First-principles data

Within MS0, B2 VRu in Pm3̄m is found to have an average DOS within approximately ±0.4 eV of the Fermi level of 1.433 states/eV per atom. Within AM05, the neutral Hᵢ defect in Ca2 Cu1 P3 Pt7 in I4̄m2 (26-atom cell, from the pure elements) (remark: doubtful: it includes the strain energy of another functional's geometry) is found to have a ΔEf of 0.35 eV. Mg substituting for Hf in 1T-HfTe2 in P-3m1 (1 in 9) was studied in SOGGA (remark: doubtful: it includes the strain energy of another functional's geometry), where its substitutional energy equals 1.44 eV. Within GGA-PBEsol, As2 Pd1 Pt1 Y2 in Pmc2₁ is found to have an E_f of -1.22 eV per atom. Within GGA-PBEsol, N1 P1 Sr2 Zn1 in P2₁/m is found to have an average bond length from P to its 2 closest atoms of 2.361 Å. Within v2-sregTM, Fe1 Ge2 Y1 in R3̄m (remark: not the ground state) is found to have an average DOS within approximately ±0.2 eV of the Fermi level of 0.642 states/eV per atom, an average electron speed at the Fermi level of 3.762 10⁵ m/s, a spin polarisation near the Fermi level of -40.16 % and a largest single-site spin moment (m_max) of 1.407 μB. The (101̄0) facet of Al1 Co4 W1 in P3̄m1 (12.0 Å film) was studied in HISS, where its workfunction equals 4.53 eV. Within DFT-LDA, MgLaNi2Si2 in P-3m1 is found to have an average DOS within approximately ±0.4 eV of the Fermi level of 0.591 states/eV per atom.